AbA BcB-stacked Janus bilayer WSSe (Se-W-S/S-W-Se) (registry given bottom first, anions in caps, symmetric dual-gate FET doping, electronic T = 300 K, frozen ions) was studied in DFT-LDA (remark: not checked against measurements; rough if the carriers fill a light pocket), where its Fermi level relative to the valence band maximum at a hole density of 3×10¹³ cm⁻² equals -99 meV, its Fermi level relative to the valence band maximum at a hole density of 1×10¹³ cm⁻² equals -23 meV, its Fermi level relative to the valence band maximum at a hole density of 0.3×10¹³ cm⁻² equals 20 meV, its EF − E_CBM at an electron doping of 0.3×10¹³ cm⁻² equals -74 meV, its EF − E_CBM at an electron doping of 1×10¹³ cm⁻² equals -41 meV and its EF − E_CBM at an electron doping of 3×10¹³ cm⁻² equals -6 meV. a parallel bilayer of GaSe in AbbA BccB stacking (sites lettered from the bottom, anions in capitals, doped by two symmetric gates, carriers at 300 K, atoms held fixed) was studied in r2SCAN+rVV10 (remark: not checked against measurements; rough if the carriers fill a light pocket), where its Fermi level relative to the valence band maximum at a hole density of 3×10¹³ cm⁻² equals 19 meV, its Fermi level relative to the valence band maximum at a hole density of 1×10¹³ cm⁻² equals 53 meV, its Fermi level relative to the valence band maximum at a hole density of 0.3×10¹³ cm⁻² equals 86 meV, its EF − E_CBM at an electron doping of 0.3×10¹³ cm⁻² equals -13 meV, its EF − E_CBM at an electron doping of 1×10¹³ cm⁻² equals 32 meV and its EF − E_CBM at an electron doping of 3×10¹³ cm⁻² equals 86 meV. a 4-layer stack of H-MoTe2 in AbA BcB AbA BcB stacking (registry given bottom first, anions in caps, symmetric dual-gate FET doping, electronic T = 300 K, frozen ions) was studied in rev-vdW-DF2 (remark: not checked against measurements; rough if the carriers fill a light pocket), where its Fermi level relative to the valence band maximum at a hole density of 3×10¹³ cm⁻² equals 4 meV, its Fermi level relative to the valence band maximum at a hole density of 1×10¹³ cm⁻² equals 28 meV, its Fermi level relative to the valence band maximum at a hole density of 0.3×10¹³ cm⁻² equals 58 meV, its EF − E_CBM at an electron doping of 0.3×10¹³ cm⁻² equals -74 meV, its EF − E_CBM at an electron doping of 1×10¹³ cm⁻² equals -41 meV and its EF − E_CBM at an electron doping of 3×10¹³ cm⁻² equals -8 meV. Within r2SCAN+rVV10, a 4-layer stack of BN in Ab Bc Ab Bc stacking (registry given bottom first, anions in caps, symmetric dual-gate FET doping, electronic T = 300 K, frozen ions) (remark: not checked against measurements; rough if the carriers fill a light pocket) is found to have a Fermi level relative to the valence band maximum at a hole density of 3×10¹³ cm⁻² of 1 meV, a Fermi level relative to the valence band maximum at a hole density of 1×10¹³ cm⁻² of 36 meV and a Fermi level relative to the valence band maximum at a hole density of 0.3×10¹³ cm⁻² of 67 meV. Within DFT-LDA, few-layer WSe2 (N = 3, stacking order AbA BcB AbA) (registry given bottom first, anions in caps, symmetric dual-gate FET doping, electronic T = 300 K, frozen ions) (remark: not checked against measurements; rough if the carriers fill a light pocket) is found to have a Fermi level relative to the valence band maximum at a hole density of 3×10¹³ cm⁻² of -73 meV, a Fermi level relative to the valence band maximum at a hole density of 1×10¹³ cm⁻² of -12 meV, a Fermi level relative to the valence band maximum at a hole density of 0.3×10¹³ cm⁻² of 29 meV, an EF − E_CBM at an electron doping of 0.3×10¹³ cm⁻² of -64 meV, an EF − E_CBM at an electron doping of 1×10¹³ cm⁻² of -30 meV and an EF − E_CBM at an electron doping of 3×10¹³ cm⁻² of 6 meV. Within rev-vdW-DF2 with spin-orbit coupling, a 4-layer stack of InSe in AbbA BccB CaaC AbbA stacking (registry given bottom first, anions in caps, symmetric dual-gate FET doping, electronic T = 300 K, frozen ions) (remark: not checked against measurements; rough if the carriers fill a light pocket) is found to have a Fermi level relative to the valence band maximum at a hole density of 3×10¹³ cm⁻² of 1 meV, a Fermi level relative to the valence band maximum at a hole density of 1×10¹³ cm⁻² of 39 meV, a Fermi level relative to the valence band maximum at a hole density of 0.3×10¹³ cm⁻² of 74 meV, an EF − E_CBM at an electron doping of 0.3×10¹³ cm⁻² of 73 meV, an EF − E_CBM at an electron doping of 1×10¹³ cm⁻² of 154 meV and an EF − E_CBM at an electron doping of 3×10¹³ cm⁻² of 407 meV. Within DFT-LDA, a bilayer of α-In2Se3 (fourfold side down) on α-In2Se3 (fourfold side up) in AcBbA BcCaB stacking (sites lettered from the bottom, anions in capitals, doped by two symmetric gates, carriers at 300 K, atoms held fixed) (remark: not checked against measurements; rough if the carriers fill a light pocket) is found to have a Fermi level relative to the valence band maximum at a hole density of 3×10¹³ cm⁻² of 28 meV, a Fermi level relative to the valence band maximum at a hole density of 1×10¹³ cm⁻² of 59 meV, a Fermi level relative to the valence band maximum at a hole density of 0.3×10¹³ cm⁻² of 89 meV, an EF − E_CBM at an electron doping of 0.3×10¹³ cm⁻² of 63 meV, an EF − E_CBM at an electron doping of 1×10¹³ cm⁻² of 142 meV and an EF − E_CBM at an electron doping of 3×10¹³ cm⁻² of 400 meV. a 3-layer stack of MoS2 in AbA BcB AbA stacking (sites lettered from the bottom, anions in capitals, doped by two symmetric gates, carriers at 300 K, atoms held fixed) was studied in rev-vdW-DF2 with spin-orbit coupling (remark: not checked against measurements; rough if the carriers fill a light pocket), where its Fermi level relative to the valence band maximum at a hole density of 3×10¹³ cm⁻² equals -83 meV, its Fermi level relative to the valence band maximum at a hole density of 1×10¹³ cm⁻² equals -16 meV, its Fermi level relative to the valence band maximum at a hole density of 0.3×10¹³ cm⁻² equals 26 meV, its EF − E_CBM at an electron doping of 0.3×10¹³ cm⁻² equals -60 meV, its EF − E_CBM at an electron doping of 1×10¹³ cm⁻² equals -26 meV and its EF − E_CBM at an electron doping of 3×10¹³ cm⁻² equals 8 meV. few-layer WS2 (N = 3, stacking order AbA BcB AbA) (registry given bottom first, anions in caps, symmetric dual-gate FET doping, electronic T = 300 K, frozen ions) was studied in DFT-LDA (remark: not checked against measurements; rough if the carriers fill a light pocket), where its Fermi level relative to the valence band maximum at a hole density of 3×10¹³ cm⁻² equals -99 meV, its Fermi level relative to the valence band maximum at a hole density of 1×10¹³ cm⁻² equals -23 meV, its Fermi level relative to the valence band maximum at a hole density of 0.3×10¹³ cm⁻² equals 20 meV, its EF − E_CBM at an electron doping of 0.3×10¹³ cm⁻² equals -73 meV, its EF − E_CBM at an electron doping of 1×10¹³ cm⁻² equals -40 meV and its EF − E_CBM at an electron doping of 3×10¹³ cm⁻² equals -6 meV. Within DFT-LDA, AbC AcB-stacked antiparallel bilayer HfSe2 (registry given bottom first, anions in caps, symmetric dual-gate FET doping, electronic T = 300 K, frozen ions) (remark: not checked against measurements; rough if the carriers fill a light pocket) is found to have a Fermi level relative to the valence band maximum at a hole density of 3×10¹³ cm⁻² of -148 meV, a Fermi level relative to the valence band maximum at a hole density of 1×10¹³ cm⁻² of -56 meV, a Fermi level relative to the valence band maximum at a hole density of 0.3×10¹³ cm⁻² of 8 meV, an EF − E_CBM at an electron doping of 0.3×10¹³ cm⁻² of -54 meV, an EF − E_CBM at an electron doping of 1×10¹³ cm⁻² of -21 meV and an EF − E_CBM at an electron doping of 3×10¹³ cm⁻² of 14 meV. a WSe2 monolayer covered by a parallel-oriented MoSe2 monolayer in AbA CaC registry (bottom-up stacking notation, uppercase anions, strained into a commensurate 1×1 cell, clamped-ion calculation with symmetric dual-gate doping and 300 K carriers) was studied in DFT-LDA (remark: not checked against measurements; rough if the carriers fill a light pocket), where its Fermi level relative to the valence band maximum at a hole density of 3×10¹³ cm⁻² equals -47 meV, its Fermi level relative to the valence band maximum at a hole density of 1×10¹³ cm⁻² equals 3 meV, its Fermi level relative to the valence band maximum at a hole density of 0.3×10¹³ cm⁻² equals 40 meV, its EF − E_CBM at an electron doping of 0.3×10¹³ cm⁻² equals -68 meV, its EF − E_CBM at an electron doping of 1×10¹³ cm⁻² equals -34 meV and its EF − E_CBM at an electron doping of 3×10¹³ cm⁻² equals 1 meV.